DFT results

## bare Ru(0001), reaction RuCpEt(CO)2 → Ru(C5H5)Et(CO)* + CO* (RuCpEt(CO)2 = dicarbonyl(cyclopentadienyl)(ethyl)ruthenium), 1.01 nm² cell
r2SCAN+rVV10 results
Bader charge of the reacting C atom at the transition state: 0.73 e